{"formula": "InGaAlSb₃", "sg": "No. 44", "case": "in-plane biaxial strain of +2%, (100)-oriented, i.e. {100} in the tetragonal setting", "xc": "DFT (PBEsol)", "calculated occupied-unoccupied gap [eV]": 0.018}
{"formula": "Ge₃Si₄", "sg": "No. 1", "case": "neutral vacant silicon site (site 2 of 8), 28 atoms/cell", "xc": "r2SCAN meta-GGA", "calculated occupied-unoccupied gap [eV]": 0.000}
{"formula": "Ta2NbN3", "sg": "R32", "xc": "r2SCAN meta-GGA", "calculated occupied-unoccupied gap [eV]": 0.000}
{"formula": "CuPt-ordered InGaAs2", "sg": "R3m", "case": "neutral In vacancy, 28-atom cell", "xc": "r2SCAN meta-GGA", "remark": "doubtful: the moment doesn't fit the electron count, so bands are partly filled on this k-mesh", "calculated occupied-unoccupied gap [eV]": 0.000}
{"formula": "Ga₄Al₂As₅Sb", "sg": "No. 156", "xc": "DFT (PBEsol)", "calculated occupied-unoccupied gap [eV]": 0.000}
{"formula": "HfSSe", "case": "iodine-on-sulfur substitution in a sheet, x_I = 14.3%", "xc": "HSE06 hybrid DFT", "calculated occupied-unoccupied gap [eV]": 0.000}
{"formula": "In5GaN6", "sg": "P3m1", "case": "Zn substituting for In (site 2 of 5), 1 in 15", "xc": "r2SCAN meta-GGA", "calculated occupied-unoccupied gap [eV]": 0.000}
{"formula": "trigonal Te", "sg": "P3121", "case": "I substituting for Te, 5.56% I", "xc": "TPSS", "calculated occupied-unoccupied gap [eV]": 0.000}
{"formula": "ordered Ge₂.₅Si₀.₅N₄", "sg": "No. 82", "case": "neutral vacant germanium site (site 1 of 2), 28 atoms/cell", "xc": "mBJ", "calculated occupied-unoccupied gap [eV]": 2.033}
{"formula": "Pb₇S₂Te₅", "sg": "No. 12", "case": "neutral lead self-interstitial, 42 atoms/cell", "xc": "DFT (PBEsol)", "calculated occupied-unoccupied gap [eV]": 0.000}
{"formula": "In₂AlN₃", "sg": "No. 156", "case": "sulfur-on-nitrogen substitution (site 1 of 6), 1 in every 18 substituted", "xc": "PBE+D3(BJ)", "calculated occupied-unoccupied gap [eV]": 0.000}
{"formula": "AlInGa₂P₃As", "sg": "No. 6", "case": "neutral vacant arsenic site, 32 atoms/cell", "xc": "DFT (PBEsol)", "calculated occupied-unoccupied gap [eV]": 0.000}
{"formula": "cesium nickel chloride", "sg": "No. 194", "xc": "HSE06 hybrid DFT", "calculated occupied-unoccupied gap [eV]": 4.115, "maximum local spin moment [μB]": 1.649, "measured": "ordered moment = 1 μB (hexagonal, for Ni, 1.6 K)"}
{"formula": "SnGeSb₄Te₈", "sg": "No. 12", "case": "neutral antisite tellurium on the antimony sublattice (site 2 of 2), 42 atoms/cell", "xc": "DFT-LDA", "calculated occupied-unoccupied gap [eV]": 0.000}
{"formula": "MgGeN2", "sg": "P3m1", "case": "neutral Ge-on-Mg antisite, under +1.6% of biaxial strain in the (0001) plane (on the ordered crystal's own axes), 36-atom cell", "xc": "DFT-LDA", "calculated occupied-unoccupied gap [eV]": 0.000}
{"formula": "Ge₅Si", "sg": "No. 186", "case": "neutral vacant germanium site (site 5 of 5), 48 atoms/cell", "xc": "HSE06 hybrid DFT", "remark": "doubtful: the moment doesn't fit the electron count, so bands are partly filled on this k-mesh", "calculated occupied-unoccupied gap [eV]": 0.000, "total spin moment ms of the cell [μB]": 0.995, "maximum local spin moment [μB]": 0.170}
{"formula": "In₂GaPAs₂", "sg": "No. 156", "case": "cadmium-on-indium substitution (next to 4 As), 1 in every 8 substituted", "xc": "DFT (PBEsol)", "calculated occupied-unoccupied gap [eV]": 0.000}
{"formula": "ordered Ge₀.₈₁₂₅Si₀.₁₈₇₅", "sg": "No. 8", "case": "neutral hydrogen interstitial defect, 32 atoms/cell", "xc": "DFT (PBEsol)", "calculated occupied-unoccupied gap [eV]": 0.000}
{"formula": "In₃P₂As", "sg": "No. 156", "case": "zinc-on-indium substitution (next to 1 As and 3 P), 1 in every 12 substituted", "xc": "DFT-LDA", "calculated occupied-unoccupied gap [eV]": 0.000}
{"formula": "Ge₆Si", "sg": "No. 12", "xc": "revPBE", "calculated occupied-unoccupied gap [eV]": 0.095}
{"formula": "Ga3Al2As5", "sg": "P1", "case": "neutral As vacancy (site 3 of 5), 30-atom cell", "xc": "HSE06 hybrid DFT", "calculated occupied-unoccupied gap [eV]": 0.000}
{"formula": "Al₂NP", "sg": "No. 156", "case": "neutral antisite phosphorus on the nitrogen sublattice, 72 atoms/cell", "xc": "HSE03", "calculated occupied-unoccupied gap [eV]": 0.151}
{"formula": "ordered SnS₀.₇₅Se₁.₂₅", "sg": "No. 8", "case": "bismuth-on-tin substitution (site 3 of 4), x_Bi = 25%", "xc": "PBE+D3", "calculated occupied-unoccupied gap [eV]": 0.000}
{"formula": "ZrTiS4", "sg": "P-3m1", "case": "As substituting for S (next to 3 Zr), 1 in 16", "xc": "PBE+D3(BJ)", "calculated occupied-unoccupied gap [eV]": 0.000}